Simulation summary

[r2SCAN] MnAl6Ge2 (P-62m), on the lattice of MnAl6Si2: C33 = 154.3 GPa, C44 = 67.89 GPa, νH = 0.274, polycrystalline longitudinal sound velocity = 6.668 km s⁻¹, polycrystalline shear wave velocity = 3.720 km s⁻¹, Debye temperature ΘD from the average sound velocity = 498.8 K
[N12-SX] Ta3Ir4Ag (P4/mmm): theoretical electronic band gap = 0.00 eV
[mBEEF] ordered Cd0.2Mg0.8S0.6Te0.4 (Imm2): average volume per atom = 27.0 A^3/atom
[PBEsol] K2CdGeSe3S (Cmc2_1): formation energy = -0.80 eV/atom
[r2SCAN] Sr3MnFeO7 (Cmcm) (remark: not the ground state): net spin moment = 0.58 μB/atom
[PBEsol] Nb3B2 (P4/mbm), +1.2% biaxial strain in the (001) plane: near-Fermi-level density of states (DOS, window half-width ≈ 0.2 eV) = 0.265 states/eV per atom, strain energy per atom = 5.463 meV atom⁻¹, average in-plane stress (tensile positive) = 6.456 GPa
[PET-OMat-S (machine-learned potential)] Cr4AgZnTe8 (F-43m): incompressibility = 51 GPa
[r2SCAN] BaPbTe2 (P4/mmm): formation energy = -1.26 eV/atom
[AM05] LaAu (R-3m): near-Fermi-level density of states (DOS, window half-width ≈ 0.2 eV) = 0.951 states/eV per atom, average electron speed at the Fermi level = 4.485 10⁵ m/s
[optPBE-vdW] manganese aluminum boride MAB phase (Cmmm), +2.4% (100) biaxial strain: net spin moment = 0.18 μB/atom
[PET-OMat-S (machine-learned potential)] Ba2CoHgO4 (P2/m): average volume per atom = 24.1 A^3/atom
[HSE06] IrCo3 (Imm2): near-Fermi-level density of states (DOS, window half-width ≈ 0.2 eV) = 0.365 states/eV per atom, spin polarization near the Fermi level = -21.11 %, largest local spin magnetic moment μ_spin = 2.100 μ_B